crystal & space group & system & functional & remark & result \\
\hline
Zn$_2$V$_6$C & I4/mmm & - & GGA-PBEsol & doubtful & resistivity from phonons at 300 K (in the basal plane) 77.81 μΩ cm; resistivity from phonons at 300 K (along c) 73.26 μΩ cm; electron-phonon coupling constant λ 0.285; electrons' mean free path at 300 K 3.264 nm \\
Ca2PdAgP2 & P-6m2 & - & r²SCAN & - & resistivity from phonons at 300 K (in the basal plane) 11.25 μΩ cm; electron-phonon coupling constant λ 0.253; electrons' mean free path at 300 K 16.57 nm \\
TiSc$_4$C$_4$ & I4/m & - & r²SCAN & - & resistivity from phonons at 300 K (in the basal plane) 75.50 μΩ cm; resistivity from phonons at 300 K (along c) 109.1 μΩ cm; electron-phonon coupling constant λ 0.881; electrons' mean free path at 300 K 2.538 nm \\
Mo$_2$W$_3$Nb$_4$ & P$\bar{3}$m1 & - & r²SCAN & - & resistivity from phonons at 300 K (in the basal plane) 4.957 μΩ cm; resistivity from phonons at 300 K (along c) 6.096 μΩ cm; electron-phonon coupling constant λ 0.239; electrons' mean free path at 300 K 17.14 nm \\
LuGeS & P4/nmm & - & GGA-PBEsol & - & resistivity from phonons at 300 K (in the basal plane) 12.95 μΩ cm; resistivity from phonons at 300 K (along c) 197.2 μΩ cm; electron-phonon coupling constant λ 0.534; electrons' mean free path at 300 K 8.056 nm \\
In$_2$AuCu$_2$ & P3m1 & using the Ni$_2$AuIn$_2$ cell parameters & r²SCAN & - & resistivity from phonons at 300 K (in the basal plane) 5.655 μΩ cm; resistivity from phonons at 300 K (along c) 9.172 μΩ cm; electron-phonon coupling constant λ 0.275; electrons' mean free path at 300 K 18.68 nm \\
Zr4CSb2P & P-3m1 & - & r²SCAN & - & resistivity from phonons at 300 K (in the basal plane) 66.21 μΩ cm; resistivity from phonons at 300 K (along c) 53.31 μΩ cm; electron-phonon coupling constant λ 0.507; electrons' mean free path at 300 K 4.064 nm \\
AlNbTi$_2$C$_2$ & P3m1 & - & r²SCAN & - & resistivity from phonons at 300 K (in the basal plane) 26.07 μΩ cm; resistivity from phonons at 300 K (along c) 113.0 μΩ cm; electron-phonon coupling constant λ 0.141; electrons' mean free path at 300 K 11.55 nm \\
Y3CoAl3Si2 & P-62m & - & r²SCAN & - & resistivity from phonons at 300 K (in the basal plane) 38.20 μΩ cm; resistivity from phonons at 300 K (along c) 29.42 μΩ cm; electron-phonon coupling constant λ 0.227; electrons' mean free path at 300 K 9.586 nm \\
LiNiP & P4/nmm & - & r²SCAN & - & resistivity from phonons at 300 K (in the basal plane) 28.61 μΩ cm; resistivity from phonons at 300 K (along c) 69.49 μΩ cm; electron-phonon coupling constant λ 0.847; electrons' mean free path at 300 K 2.543 nm \\
InMoTiC & P6$_3$mc & - & r²SCAN & - & resistivity from phonons at 300 K (in the basal plane) 25.36 μΩ cm; resistivity from phonons at 300 K (along c) 42.58 μΩ cm; electron-phonon coupling constant λ 0.338; electrons' mean free path at 300 K 6.086 nm \\
MgLaRhSi2 & I-4m2 & - & r²SCAN & - & resistivity from phonons at 300 K (in the basal plane) 25.25 μΩ cm; resistivity from phonons at 300 K (along c) 25.60 μΩ cm; electron-phonon coupling constant λ 0.257; electrons' mean free path at 300 K 8.995 nm \\